DFT results

Crystal, System, Theory, Remark, Result
gas-phase ligand exchange between MoO₂F₂ and AlH(CH₃)₂ to form MoH(O)₂F and Al(CH₃)₂F, -, transition-state theory with Eckart tunneling on ωB97M-V//ωB97X-D3(BJ), "not checked against measurements; in ωB97M-V at 300 °C it's limited by collisions, so only an upper bound; overstated, as the saddle lies below the reactants", common logarithm of the limiting high-pressure reaction probability per collision at 100 °C 0.0; common logarithm of the limiting high-pressure reaction probability per collision at 200 °C 0.0; common logarithm of the limiting high-pressure reaction probability per collision at 300 °C 0.0; common logarithm of the limiting high-pressure reaction probability per collision at 400 °C 0.0
the gas-phase ligand exchange TiCpCl3 + AlH3 → TiHCpCl2 + AlH2Cl, -, transition-state theory with Eckart tunneling on ωB97M-V//ωB97X-D3(BJ), "not checked against measurements; in ωB97M-V at 300 °C it's limited by collisions, so only an upper bound; overstated, as the saddle lies below the reactants", common logarithm of the limiting high-pressure reaction probability per collision at 100 °C 0.0; common logarithm of the limiting high-pressure reaction probability per collision at 200 °C 0.0; common logarithm of the limiting high-pressure reaction probability per collision at 300 °C 0.0; common logarithm of the limiting high-pressure reaction probability per collision at 400 °C -0.3
gas-phase reaction Al(CH3)3 + Si(NH2)(OSiH3)3 → Al(CH3)2(NH2) + Si(CH3)(OSiH3)3, second reactant: a molecular model of an amino group on oxide; surface modeled: silicon oxynitride, transition-state theory with Eckart tunneling on ωB97M-V//ωB97X-D3(BJ), not checked against measurements, common logarithm of the limiting high-pressure reaction probability per collision at 100 °C -12.1; common logarithm of the limiting high-pressure reaction probability per collision at 200 °C -11.3; common logarithm of the limiting high-pressure reaction probability per collision at 300 °C -10.7; common logarithm of the limiting high-pressure reaction probability per collision at 400 °C -10.3
hydroxylated monoclinic ZrO₂(-111) with 4.5 bridging OH nm⁻², "reaction O-H* + HfCl4 → O-HfCl3* + HCl at a full inhibitor layer of trimethoxy(propyl)silane (bound by Si(nPr)(OMe)3 + H* → SiC5H13O2* + CH4O; 2.3 per nm²), less one molecule per cell,, 1.33 nm² cell, gas at 10 Pa", transition-state theory on HSE06-D3(BJ)//r2SCAN+rVV10, not checked against measurements; no saddle was found; the products lie above the transition state; with estimated vibrations, log10 of the reaction probability per surface collision at 250 °C 0.0
bare W(110), "reaction MoCl5 → MoCl4* + Cl* at a full inhibitor layer of isopropanol (bound by iPrOH → C3H7O* + ½ H2; 4.0 per nm²), less one molecule per cell,, 1.48 nm² cell, gas at 10 Pa", transition-state theory on r2SCAN+rVV10, "not checked against measurements; from a constrained structure, not a true saddle; the inhibitors move aside, over an unknown barrier; with estimated vibrations", log10 of the reaction probability per surface collision at 400 °C 0.0
gas-phase reaction Si(CH3)3(NHSi(CH3)3) + cyclo[NHSiH2NHSiH2] → Si(CH3)3(cyclo[NSiH2NHSiH2]) + Si(CH3)3(NH2), second reactant: a molecular model of a silazane ring of two Si; surface modeled: silicon nitride, transition-state theory with Eckart tunneling on ωB97M-V//ωB97X-D3(BJ), not checked against measurements; a structure keeps a stray imaginary mode, common logarithm of the limiting high-pressure reaction probability per collision at 100 °C -27.0; common logarithm of the limiting high-pressure reaction probability per collision at 200 °C -22.8; common logarithm of the limiting high-pressure reaction probability per collision at 300 °C -20.1; common logarithm of the limiting high-pressure reaction probability per collision at 400 °C -18.1
formation of RuO₂(OHCH₂O)(OH) from RuO₄ and CH₃OH via gas-phase addition, -, transition-state theory with Eckart tunneling on ωB97M-V//ωB97X-D3(BJ), not checked against measurements; spin-contaminated; may be far slower at low pressure, common logarithm of the limiting high-pressure reaction probability per collision at 100 °C -13.3; common logarithm of the limiting high-pressure reaction probability per collision at 200 °C -11.3; common logarithm of the limiting high-pressure reaction probability per collision at 300 °C -9.9; common logarithm of the limiting high-pressure reaction probability per collision at 400 °C -8.9
the gas-phase oxidative addition Ir(EtCp) + CH4 → IrH(EtCp)(CH3), -, transition-state theory with Eckart tunneling on ωB97M-V//ωB97X-D3(BJ), "this method missed its lab check on rates; needs a change of spin, so may be far slower; overstated, as the saddle lies below the reactants; may be far slower at low pressure; strong spin-orbit coupling is left out", log10 of the per-collision reaction probability for the singlet pathway at 100 °C in the high-pressure limit 0.0; log10 of the per-collision reaction probability for the singlet pathway at 200 °C in the high-pressure limit -0.1; log10 of the per-collision reaction probability for the singlet pathway at 300 °C in the high-pressure limit -0.6; log10 of the per-collision reaction probability for the singlet pathway at 400 °C in the high-pressure limit -1.1
gas-phase reaction Ru(tmm)(CO)2 + Si(OOH)(OSiH3)3 → RuH(OOSi(OSiH3)3)(tmm)(CO)2, second reactant: a molecular model of a hydroperoxide; surface modeled: silica; tmm: trimethylenemethane, transition-state theory with Eckart tunneling on ωB97M-V//ωB97X-D3(BJ), "not checked against measurements; the pair has a much lower bound form, so the molecule may stay on the site instead", common logarithm of the limiting high-pressure reaction probability per collision at 100 °C -14.7; common logarithm of the limiting high-pressure reaction probability per collision at 200 °C -13.3; common logarithm of the limiting high-pressure reaction probability per collision at 300 °C -12.3; common logarithm of the limiting high-pressure reaction probability per collision at 400 °C -11.6
the gas-phase protolysis NiCp2 + CH3OH → Ni(CH3O)Cp + CpH, -, transition-state theory with Eckart tunneling on ωB97M-V//ωB97X-D3(BJ), this method missed its lab check on rates, common logarithm of the limiting high-pressure reaction probability per collision at 100 °C -17.8; common logarithm of the limiting high-pressure reaction probability per collision at 200 °C -14.9; common logarithm of the limiting high-pressure reaction probability per collision at 300 °C -13.1; common logarithm of the limiting high-pressure reaction probability per collision at 400 °C -11.8
gas-phase reaction CH3CH2SH + SiH(OSiH3)3 → H2 + Si(OSiH3)3(SCH2CH3), second reactant: a molecular model of a hydride; surface modeled: silica, transition-state theory with Eckart tunneling on ωB97M-V//ωB97X-D3(BJ), not checked against measurements, common logarithm of the limiting high-pressure reaction probability per collision at 100 °C -33.0; common logarithm of the limiting high-pressure reaction probability per collision at 200 °C -27.6; common logarithm of the limiting high-pressure reaction probability per collision at 300 °C -24.0; common logarithm of the limiting high-pressure reaction probability per collision at 400 °C -21.4
the gas-phase abstraction TaF5 + H → TaF4 + HF, -, transition-state theory with Eckart tunneling on ωB97M-V//ωB97X-D3(BJ), not checked against measurements; strong spin-orbit coupling is left out, common logarithm of the limiting high-pressure reaction probability per collision at 100 °C -12.2; common logarithm of the limiting high-pressure reaction probability per collision at 200 °C -10.1; common logarithm of the limiting high-pressure reaction probability per collision at 300 °C -8.7; common logarithm of the limiting high-pressure reaction probability per collision at 400 °C -7.7
gas-phase ligand exchange between Pt(CH₂CHCH₂)₂ and Zn(C₂H₅)₂ to form Pt(CH₂CHCH₂)(C₂H₅) and Zn(CH₂CHCH₂)(C₂H₅), -, transition-state theory with Eckart tunneling on ωB97M-V//ωB97X-D3(BJ), not checked against measurements, common logarithm of the limiting high-pressure reaction probability per collision at 100 °C -12.1; common logarithm of the limiting high-pressure reaction probability per collision at 200 °C -10.4; common logarithm of the limiting high-pressure reaction probability per collision at 300 °C -9.6; common logarithm of the limiting high-pressure reaction probability per collision at 400 °C -9.1
gas-phase reaction Ni(allyl)Cp + SiH₂Cl₂ → NiHCp + SiHCl₂CH₂CHCH₂, -, transition-state theory with Eckart tunneling on ωB97M-V//ωB97X-D3(BJ), "not checked against measurements; needs a change of spin, so may be far slower", log10 of the per-collision reaction probability at 100 °C for the triplet pathway in the high-pressure limit -16.3; log10 of the per-collision reaction probability at 200 °C for the triplet pathway in the high-pressure limit -14.1; log10 of the per-collision reaction probability at 300 °C for the triplet pathway in the high-pressure limit -12.6; log10 of the per-collision reaction probability at 400 °C for the triplet pathway in the high-pressure limit -11.5
amorphous MoO₃ with 4.1 × 10¹⁴ OH/cm² (model of Mo native oxide), "reaction O-H* + Hf(NMe2)4 → O-Hf(NMe2)3* + HNMe2 (Hf(NMe2)4 = tetrakis(dimethylamido)hafnium) at a full inhibitor layer of acetic acid (bound by AcOH + OH* → C2H3O2* + H2O; 4.1 per nm²), less one molecule per cell,, 1.46 nm² cell, gas at 10 Pa", transition-state theory on rev-vdW-DF2//r2SCAN+rVV10, "not checked against measurements; a structure isn't fully relaxed; from a constrained structure, not a true saddle; one patch of a glass that a learned potential made; the reference layer relaxed to a lower form; the true top may be higher; with estimated vibrations", log10 of the reaction probability per surface collision at 250 °C 0.0
gas-phase silylation Cu(iPr-amd) + Si2H6 → Cu(SiH3) + SiH3N(C(CH3)(NCH(CH3)2))(CH(CH3)2), "iPr-amd: N,N'-diisopropylacetamidinate", transition-state theory with Eckart tunneling on ωB97M-V//ωB97X-D3(BJ), "not checked against measurements; overstated, as the saddle lies below the reactants", common logarithm of the limiting high-pressure reaction probability per collision at 100 °C -1.2; common logarithm of the limiting high-pressure reaction probability per collision at 200 °C -2.3; common logarithm of the limiting high-pressure reaction probability per collision at 300 °C -3.0; common logarithm of the limiting high-pressure reaction probability per collision at 400 °C -3.4